1. calcium disulphide in I4/mcm: DFT-r2SCAN bulk elastic modulus 60 GPa
2. Au7P10I in P-31m: DFT-r2SCAN average Bader charge of Au -0.07 e, average Bader charge of P 0.09 e, average Bader charge of I -0.36 e
3. silver bismuth diselenide in R-3m: r2SCAN+rVV10 E_f -0.2 eV atom⁻¹ [experiment: AgBiSe2 (P-3m1): formation enthalpy = -94.1 kJ/mol (298 K, EMF)]
4. Ba8N2S in C2/m: r2SCAN+rVV10 average Bader charge of Ba 0.66 e, average Bader charge of N -1.87 e, average Bader charge of S -1.51 e